Computed values

| Compound | Space group | System | Functional | Remark | Result |
|---|---|---|---|---|---|
| P21/c-phase ZrO₂ doped with yttrium (6.25% of cations), with oxygen vacancies on 1.56% of oxygen sites for charge compensation and on another 3.12% without compensation | - | relaxed lattice parameters and positions (zero stress), one Zr₃₀Y₂O₆₁ SQS, no configurational averaging | HSE06 on r2SCAN+rVV10 geometries | not checked against measurements | highest occupied level relative to that of the polar Pca2_1 phase, aligned at the anions -0.47 eV; E_CBM − E_CBM(polar Pca21 phase), aligned at the anions -0.21 eV |
| ZnInGaO₄ | R3m | P dopant on an O site (P_O), at the 3a Wyckoff position with 3 Ga nearest neighbours, average distance 1.91 Å | r2SCAN with HSE06 band edges | a lower state may be missing; a further charge may be stable; this method missed its lab check | most positive stable charge 5 e |
| the gas-phase ligand exchange RhF6 + AlCl3 → RhClF5 + AlCl2F | - | - | PW6B95-D3(BJ)//ωB97X-D3(BJ) | not checked against measurements; a lower saddle may exist | transition-state enthalpy at 298 K (relative to the separated reactants, quartet path, step 1 of 2) -229.4 kJ/mol |
| non-crystalline HfO₂ with 6.7 F atoms per square nanometre | - | ligand transfer F* + SiHCl(CH3)2 → Cl* + SiHF(CH3)2, which hands Cl to a top Hf atom (originally bonded to 5 F and 1 O), lateral cell area of 1.19 nm² | HSE06-D3(BJ)//r2SCAN+rVV10 | r2SCAN+rVV10 missed its lab check on barriers; a higher saddle may lie on the way; one patch of a glass that a learned potential made; the barrier may be largely the molecule's release from another site; the surface is metastable, as it has a lower form | activation energy E_a, referenced to the adsorbed state 1.22 eV; saddle-point energy relative to the separated reactants 0.04 eV; reverse activation energy from the adsorbed products 0.80 eV; max_(i<j) (E_j − E_i) along the reaction path, including desorption 1.22 eV |